Q: What does TASK give for defect complex of an oxygen vacancy and an added sulfur atom near the a-La2O3/a-SiO2 heterointerface (0.5 Å into the amorphous La2O3 from interface 1) (remark: one site in one model; a metastable level in HSE06; includes a wider rearrangement of the stack; the same calculation in HSE06 missed its lab check)?
A: The +2/+1 trap level above the valence band edge of amorphous La2O3 is 1.62 eV.

Q: What does r²SCAN give for oxygen vacancy near the a-La2O3/a-HfO2 interface (1.2 Å into the amorphous La2O3 from interface 1, at a site bonded to 1 Hf + 3 La) (remark: one site in one model; includes a wider rearrangement of the stack; not converged with the cell's size; a lower structure may be missing; the same calculation in HSE06 missed its lab check)?
A: The +2/+1 trap level above the valence band edge of amorphous La2O3 is 2.66 eV.